formula, space group, case, theory, remark, "lowest-formation-energy charge state in the dislocation core, E_F at midgap [e]", equilibrium charge state q in the bulk for E_F = E_VBM + E_g/2 [e], "charge transition level ε(+2/0) at the dislocation core, relative to the bulk VBM [eV]", (0/-2) transition level above the bulk valence band maximum for the defect in bulk material [eV]
SiC, "P63mc, No. 186", "O in an interstitial site at the Si core of the sessile vacancy-type Frank partial, 4H polytype, b = 1/4[0001], line direction ⟨11-20⟩, fault plane (0001), lowest-energy core found, one defect every 12.3 Å along the line", HSE06 on r2SCAN geometries, not checked against measurements, 0.00, 0.00, 1.14, 2.50